Simulation summary

| Crystal | Case | Theory | Remark | Energy of adsorption before reaction, with negative values for bound states [eV] | Energy of the product relative to the separated reactants [eV] |
|---|---|---|---|---|---|
| clean Si(001)-(2×1) surface with one Sn substituted just below the reaction site | reaction SiH3CH3(g) → SiH2CH3* + H* (dissociative adsorption) at the two atoms of one dimer (bare Si and bare Si), 2.36 nm² surface cell | HSE06-D3(BJ)//r²SCAN+rVV10 | not checked against measurements | -0.74 | -2.40 |